Simulation summary

Calculations on the gas-phase reaction Mg(OMe)2 + NH3 → Mg(NH2)(OMe) + MeOH with transition-state theory on CCSD(T)//PBE0-D3(BJ) (remark: not checked against measurements; the saddle lies below the separated products; the reactants first form a complex; the barrier from the reactants' complex may be much higher) yield a log10(k′/s⁻¹), with k′ the pseudo-first-order rate constant at 100 Pa co-reactant and 200 °C of 1.8, a log10(k′/s⁻¹), with k′ the pseudo-first-order rate constant at 100 Pa co-reactant and 300 °C of 3.0 and a log10(k′/s⁻¹), with k′ the pseudo-first-order rate constant at 100 Pa co-reactant and 400 °C of 3.8.
With transition-state theory on ωB97M-V//PBE0-D3(BJ), we obtain for the gas-phase reaction Sr(C5Me5)2 + HF → Sr(C5Me5)F + C5Me5H (remark: not checked against measurements; the saddle lies below the separated products; the reactants first form a complex; the barrier from the reactants' complex may be much higher) a log10(k′/s⁻¹), with k′ the pseudo-first-order rate constant at 100 Pa co-reactant and 300 °C of 6.9.